Calculated properties

tetragonal Ba2Nb5O9(001) on α-GaGeTe(0001) by r²SCAN+rVV10 (remark: this method failed a lab check: work of separation) → work of separation 0.638 J/m^2
R-3m HgIn(11-20) on I4/mmm TaNi2(112) by r²SCAN+rVV10 → work of separation 3.13 J/m^2, minimum interfacial distance 2.57 Å, V_CPD -0.496 eV
CaPtGa in P213 by r²SCAN → shear modulus G 10 GPa, modulus of elasticity in tension 28 GPa
InSe(0001) (P-6m2)/fluorite CaF2(111) by r²SCAN+rVV10 with HSE06 band edges → valence band offset of InSe with respect to CaF2 4.02 eV, conduction band offset of InSe with respect to CaF2 -4.37 eV
orthorhombic Ti9Se2(010) on TiSi2(010) (Fddd), fit 2 by r²SCAN+rVV10 → work of separation 2.32 J/m^2, minimum interfacial distance 2.49 Å, V_CPD -0.301 eV
hexagonal Re(10-11) on columbite MgNb2O6(100) by r²SCAN+rVV10 → minimum interfacial distance 2.03 Å, dipole-induced potential shift at the interface 1.95 eV
ordered Hf0.4Zr0.4Ti0.2 in Cmcm, partner: GaN(10-10), face: (0 1 0) by r²SCAN+rVV10 with HSE06's edges → Schottky barrier EC − EF at the junction with GaN(10−10) (r2SCAN+rVV10, HSE06-corrected band edges) 1.46 eV, r2SCAN+rVV10 p-type SBH with GaN(10−10) using band edges from HSE06 1.78 eV
2D heterostructure Bi2Te2Se/BiBrTe by r²SCAN+rVV10 → E_bind 12.6 meV/Å^2, separation between the two sheets 3.65 Å, interface dipole (ID) 0.0248 eV
Ca3AlAs3 in Pnma by r²SCAN+rVV10 → ρ_calc 3.63 g/cm³, E_compound − E_competing phases -28 meV atom⁻¹, energy of cohesion 4.07 eV atom⁻¹
cubic FeNi3(100) on tetragonal RbAlF4(001) by r²SCAN+rVV10 → minimum interfacial distance 3.56 Å, dipole-induced potential shift at the interface 0.370 eV
Pb solute in Cu at 450 K by r²SCAN → grain boundary segregation free energy -0.906 eV, minimum segregation energy -1.33 eV, volume change per dissolved impurity atom 14.3 Å3
tetragonal NbPd3(112) on hexagonal Mg(0001), fit 2 by r²SCAN+rVV10 → work of separation 2.77 J/m^2, minimum interfacial distance 2.49 Å, V_CPD 1.02 eV
cubic K2O(111) on ε-GaSe(0001) by r²SCAN+rVV10 → work of separation 0.271 J/m^2, minimum interfacial distance 3.30 Å, dipole-induced potential shift at the interface -1.95 eV
I41/amd GdVO4(110) on P63mc AlN(10-10) by r²SCAN+rVV10 → work of separation 1.88 J/m^2, minimum interfacial distance 1.80 Å, dipole-induced potential shift at the interface -0.449 eV
La2Zr2O7 (lanthanum zirconium oxide) in Fd-3m by an optimally tuned hybrid (PBE-based) → optimally tuned αSR 24.9 %, spread of the Wannier function used for tuning 1.34 Å²
MoSeS on phosphorene by r²SCAN+rVV10 with HSE06 band edges → conduction band offset of MoSeS with respect to phosphorene -0.494 eV